Calculations on interstitial C in monoclinic ZrO2 (space group P21/c) (charge -1, spin 1/2, about C1 symmetry, nucleus: Zr with 7 O at 2.05 to 2.34 Å and 1 C at 2.47 Å, 2.47 Å from the atom with the most spin) with PBEsol on HSE06 geometries (remark: this charge is never the stable one; the isotropic part is numerically unsure by about 3 MHz; the isotropic part lacks core polarization) yield an a_iso(⁹¹Zr) of 10.1 MHz.
With DD-PBE0 on HSE06 geometries, we obtain for Hf-site Fe in ordered Hf₀.₅Zr₀.₅O₂ (space group Pc) (polar orthorhombic phase, Hf and Zr in alternate (001) planes, charge -1, spin 5/2, about C1 symmetry, nucleus: Zr with 7 O at 2.02 to 2.29 Å, 3.59 Å from the atom with the most spin) (remark: hardly checked against measurements for such a metal; the isotropic part is numerically unsure by about 3 MHz; the isotropic part lacks core polarization) an a_iso(⁹¹Zr) of -1.47 MHz.
Calculations on a Si vacancy in zirconium silicate (ZrSiO₄) (space group I4₁/amd) (charge -1, spin 1/2, about C1 symmetry, nucleus: Zr with 8 O at 1.95 to 2.37 Å, 4.3 Å from the atom with the most spin) with DD-PBE0 on HSE06 geometries (remark: the state is in doubt; the isotropic part is numerically unsure by about 3 MHz; the isotropic part lacks core polarization) yield an a_iso(⁹¹Zr) of -3.44 MHz.